WC run on YTlSeTe [P6̄m2, hexagonal], neutral selenium vacancy, 32-atom supercell, referenced to the pure elements (remark: doubtful: it includes the strain energy of another functional's geometry) finished: formation energy = 4.28 eV
DFT-PBEsol run on Pb2CdSeTe2 [P3m1], neutral Te vacancy (next to 3 Cd and 3 Pb), 24-atom cell, from the pure elements finished: formation energy = 1.76 eV
hybrid DFT (HSE06) run on Sn₃Ge₅Se₂Te₆ [Cm, monoclinic], neutral selenium vacancy (next to 3 Ge and 3 Sn), 48-atom supercell, referenced to the pure elements (remark: doubtful: it includes the strain energy of another functional's geometry) finished: formation energy = 2.33 eV
PET-OMat-S (machine-learned potential) run on La₄PdAg₃ [Pmm2, orthorhombic], neutral lanthanum vacancy (next to 6 Ag and 1 Pd), 32-atom supercell, referenced to the pure elements finished: formation energy = 1.82 eV
vdW-DF2 run on Ba₂P₇Br [P2₁/m, monoclinic], neutral native phosphorus interstitial, 40-atom supercell, referenced to the pure elements (remark: doubtful: it includes the strain energy of another functional's geometry) finished: formation energy = 2.49 eV
PET-OMat-S (machine-learned potential) run on Cs₂ThBr₅I [I4mm, tetragonal], neutral bromine vacancy (3-fold site), 36-atom supercell, referenced to the pure elements finished: formation energy = 3.03 eV
rev-vdW-DF2 run on Zr₂Pd₂Ag₂InAl [P4̄m2, tetragonal], neutral aluminum-on-indium antisite defect, 32-atom supercell, referenced to the pure elements (remark: doubtful: it includes the strain energy of another functional's geometry) finished: formation energy = -0.28 eV
DFT (r2SCAN) run on Cu₄GaP₁₀ [R3m, rhombohedral], neutral phosphorus vacancy (site 2 of 4), 30-atom supercell, referenced to the pure elements finished: formation energy = 1.35 eV